{"formula": "BiRuSbO6 (10-10)", "sg": "P-31c, trigonal", "case": "terminated by Sb (out of RuSb), with a half layer of O, a half layer of O, Ru (out of RuSb) and Bi2O4 beneath", "xc": "DFT-r2SCAN", "local moment on the ruthenium atoms nearest the surface [μB]": 1.36}
{"formula": "KNdS2", "sg": "R-3m, rhombohedral", "case": "neodymium on the potassium site, in the growth environment that most promotes this defect", "xc": "r2SCAN+rVV10 with HSE06 band edges", "remark": "further charges may be stable", "formation energy at the VBM for charge state +2 [eV]": -4.54, "formation energy at the VBM for charge state +1 [eV]": -1.64, "formation energy at the VBM for charge state 0 [eV]": 1.43}